Simulation summary

Formula & System & Theory & Remark & TS energy relative to separated reactants [eV] & Barrier height measured from the adsorbed state [eV] & TS energy on the inhibited surface relative to that on the uninhibited surface, each at its best site [eV] \\
\hline
amorphous SiO$_{2}$ surface bearing 4.1 OH groups per nm² & reaction O-H* + Mo(cht)(CO)3 → O-Mo(CO)3(cht·H)* (Mo(cht)(CO)3 = tricarbonyl(cycloheptatriene)molybdenum) at a full inhibitor layer of bis(dimethylamino)dimethylsilane (bound by SiMe2(NMe2)2 + H* → SiC4H12N* + C2H7N; 2.1 per nm²), less one molecule per cell,, surface cell area 1.45 nm² & optB88-vdW//r2SCAN+rVV10 & not checked against measurements; a lower path may exist; one patch of a glass that a learned potential made; the reference layer relaxed to a lower form; the slab has a lower form & 0.48 & 1.51 & 0.73 \\